First-principles data

Within r²SCAN+rVV10, NbO2(OCN) (space group P2_1/m) (remark: without LO-TO splitting) is found to have a highest optical phonon frequency at Γ of 2348 cm^-1.

Within DFT (r2SCAN), Mo3O9·H2O (space group P1) (remark: without LO-TO splitting) is found to have a highest optical phonon frequency at Γ of 3759 cm^-1.

beta-potassium ditelluride was studied in r²SCAN+rVV10 (remark: without LO-TO splitting), where its highest optical phonon frequency at Γ equals 175 cm^-1.

Within DFT (r2SCAN), Pa4N6S (space group R-3m) (remark: without LO-TO splitting) is found to have a highest optical phonon frequency at Γ of 737 cm^-1.

Within r²SCAN+rVV10, Cs2Pb3Te3Cl2 (space group I4/mmm) (remark: without LO-TO splitting) is found to have a highest optical phonon frequency at Γ of 148 cm^-1.

Within DFT (r2SCAN), NaBeN (space group Cmce) (remark: without LO-TO splitting) is found to have a highest optical phonon frequency at Γ of 1002 cm^-1.

KNa4I4Cl (space group I4/m) was studied in r²SCAN+rVV10 (remark: without LO-TO splitting), where its highest optical phonon frequency at Γ equals 168 cm^-1.

Within r²SCAN+rVV10, Li2BiInTe4 (space group I-42m) (remark: without LO-TO splitting) is found to have a highest optical phonon frequency at Γ of 246 cm^-1.